DFT results

When As<sub>2</sub>S<sub>2</sub>Se (No. 166) is calculated with PET-MAD-S 1.6+D3(BJ) (machine-learned potential), the shear modulus (VRH average) is 20.64 GPa, the isotropic Young's modulus in the Voigt–Reuss–Hill (VRH) scheme is 52.71 GPa, the second-order elastic constant C<sub>11</sub> is 93.95 GPa, the second-order elastic constant C<sub>12</sub> is 43.26 GPa, the second-order elastic constant C<sub>13</sub> is 20.72 GPa and the second-order elastic constant C<sub>33</sub> is 40.19 GPa. We ran r2SCAN+D3(BJ) on Zr<sub>3</sub>S<sub>5</sub>Se (No. 156) and found that its density ρ is 4.127 g/cm^3, its average nearest-neighbor distance ⟨d<sub>NN</sub>⟩ is 2.595 Å, its lattice parameter along the a axis is 3.582 Å, its lattice parameter c is 18.58 Å and its ⟨d<sub>NN</sub>⟩ (Zr site, 6-fold coordination) is 2.603 Å. We ran DFT (r2SCAN) on Cr<sub>7</sub>Ga<sub>3</sub> (No. 12) (remark: doubtful) and found that its DOS near E<sub>F</sub> (about ±0.2 eV) is 0.354 states/eV per atom, its spin polarisation of the electronic states near the Fermi level is -4.46 %, its shear modulus (VRH average) is 74.58 GPa, its isotropic Young's modulus in the Voigt–Reuss–Hill (VRH) scheme is 175.4 GPa, its maximum site-projected spin moment is 3.151 μB and its ν (Hill average) is 0.176. When Pb2Se3 (C2/c) is calculated with DFT (PBEsol) (remark: doubtful: the gap is so narrow that the bands may be inverted), the electron effective mass is 0.19 m_0. We ran hybrid DFT (HSE06) on Pb<sub>3</sub>ZnSnS<sub>5</sub> (No. 160) (using the Pb<sub>3</sub>CdSnS<sub>5</sub> cell parameters) and found that its calculated bandgap is 0.99 eV. When Ni<sub>2</sub>PdAl (No. 123) is calculated with DFT (r2SCAN), the lowest Γ-point phonon frequency excluding acoustic modes (imaginary reported as negative) is 156.6 cm⁻¹. When Pt<sub>3</sub>Zn<sub>4</sub> (No. 166) is calculated with HISS, the calculated bandgap is 0.00 eV. We ran CAM-B3LYP on NaMg<sub>2</sub>AlSeS<sub>3</sub> (No. 8) (biaxially strained by +2% in the (010) plane) and found that its calculated lowest direct bandgap is 6.917 eV. We ran DFT (PBEsol) on K<sub>2</sub>LiMnH<sub>6</sub> (No. 164) and found that its transverse elastic wave velocity in the polycrystal is 2.422 km/s and its Debye temperature (elastic) is 338.2 K. We ran DFT (PBEsol) on Mn<sub>5</sub>Pt<sub>4</sub>Au (No. 123) (collinear AFM, moments changing sign from one (110) plane to the next) and found that its net magnetic moment μ is 0.00 μB/atom. When Na<sub>2</sub>PtS<sub>2</sub> (No. 71) (under uniaxial strain of +1.6% in the [010] direction) is calculated with optPBE-vdW, the directional harmonic mean hole mass ⟨1/m<sub>h</sub>*⟩⁻¹ is 1.233 m_0, the E(ε) − E(0) is 0.998 meV atom⁻¹ and the σ<sub>uniaxial</sub> (tensile > 0) is 1.138 GPa. When Au<sub>4</sub>Ga (No. 121) is calculated with BEEF-vdW, the volume is 20.1 Å³/atom. We ran DFT (r2SCAN) on BaCa5Ir2O12 (P1) and found that its net magnetic moment μ is 0.30 μB/atom. When C<sub>4</sub>H<sub>12</sub>F<sub>4</sub>O<sub>2</sub>Se<sub>2</sub>Sn<sub>2</sub> (No. 2) (at 1.5 gigapascals) is calculated with HSE06+D3(BJ), the calculated lowest direct bandgap is 4.903 eV and the directional harmonic mean hole mass ⟨1/m<sub>h</sub>*⟩⁻¹ is 1.850 m_0. When Ba<sub>3</sub>OS<sub>2</sub> (No. 164) (ordering with P-3m1 symmetry, 17% of pairs unlike) is calculated with r2SCAN0 (remark: doubtful: it includes the strain energy of another functional's geometry), the ΔE relative to the P-3m1 ordered structure (33% unlike pairs) is -1.517 meV atom⁻¹. We ran MACE-MPA-0+D3(BJ) (machine-learned potential) on C<sub>6</sub>H<sub>12</sub>Bi<sub>2</sub>O<sub>8</sub> (No. 2) (remark: doubtful: it relaxed to a cell whose proportions differ from the given one's by over 8%) and found that its shear modulus (VRH average) is 5.36 GPa, its isotropic Young's modulus in the Voigt–Reuss–Hill (VRH) scheme is 14.24 GPa and its ν (Hill average) is 0.329.